PtPbF6 (R-3m), (11-20) surface plane, 2 F termination above PbPtF2 by r2SCAN meta-GGA => occupied surface-state energy relative to the VBM 0.37 eV, isotropic part of the surface stress tensor (positive for tension) 0.8 N/m
Ca3(BO3)2 (R-3c), (0001) surface, ending in BO3 over 3 Ca by r2SCAN meta-GGA => occupied surface-state energy relative to the VBM 0.21 eV, depth of empty surface states below the conduction band minimum 0.72 eV, isotropic part of the surface stress tensor (positive for tension) -0.2 N/m
gamma-BaP2O6, (1 0 0) surface plane, O termination above O and Ba by r2SCAN meta-GGA => occupied surface-state energy relative to the VBM 0.19 eV, depth of empty surface states below the conduction band minimum 0.15 eV, isotropic part of the surface stress tensor (positive for tension) 0.5 N/m
α-V2Mg2O7, (0 0 1) surface plane, O (out of MgVO) termination above half a layer of O, MgV (out of MgVO) and O by r2SCAN meta-GGA => occupied surface-state energy relative to the VBM 0.79 eV, isotropic part of the surface stress tensor (positive for tension) 0.6 N/m
YF3 (P-3c1), (0001) surface, ending in 3 F over F by r2SCAN meta-GGA => occupied surface-state energy relative to the VBM 0.22 eV, isotropic part of the surface stress tensor (positive for tension) 2.2 N/m
BaMg2OsH8 (P42/mmc), (101) surface, ending in half a plane of H over H by r2SCAN meta-GGA => occupied surface-state energy relative to the VBM 0.53 eV, isotropic part of the surface stress tensor (positive for tension) 0.3 N/m
CrCaF6 (R-3), (01-12) surface plane, F termination above 2 F by r2SCAN+U => occupied surface-state energy relative to the VBM 0.36 eV, isotropic part of the surface stress tensor (positive for tension) 0.0 N/m
SiO2 (Ibam), (0 1 1) surface plane, O termination above Si by r2SCAN meta-GGA => occupied surface-state energy relative to the VBM 2.78 eV, depth of empty surface states below the conduction band minimum 1.12 eV, isotropic part of the surface stress tensor (positive for tension) 0.3 N/m
MgV2O6 (C2/c), (100) surface, ending in O over O, V and O by r2SCAN meta-GGA => occupied surface-state energy relative to the VBM 1.03 eV, isotropic part of the surface stress tensor (positive for tension) 0.1 N/m
CdBeTe2 (Pmc21), (010) surface, ending in Te over Be by r2SCAN+rVV10 => occupied surface-state energy relative to the VBM 0.13 eV, isotropic part of the surface stress tensor (positive for tension) 0.2 N/m
borcarite (Ca4Mg[B4O6(OH)6](CO3)2), (1 0 0) surface plane, H termination above 2 O by r2SCAN+rVV10 => occupied surface-state energy relative to the VBM 0.55 eV, depth of empty surface states below the conduction band minimum 0.34 eV, isotropic part of the surface stress tensor (positive for tension) 0.7 N/m
LiBeP (P4/nmm), (100) surface, ending in half a plane of LiBeP over LiBeP by r2SCAN meta-GGA => occupied surface-state energy relative to the VBM 0.51 eV, depth of empty surface states below the conduction band minimum 0.24 eV, isotropic part of the surface stress tensor (positive for tension) 0.2 N/m